DFT results

When NaSr₆N₃I₄ (R-3m, no. 166) is calculated with r2SCAN+rVV10, the mass per unit volume is 4.80 g/cm^3, the formation energy with respect to competing phases is 16 meV atom⁻¹ and the cohesion energy is 3.71 eV/atom.
When NaTlMg₂Cl₆ (P-31m, no. 162) is calculated with r2SCAN+rVV10, the mass per unit volume is 3.10 g/cm^3, the formation energy with respect to competing phases is 33 meV atom⁻¹ and the cohesion energy is 3.48 eV/atom.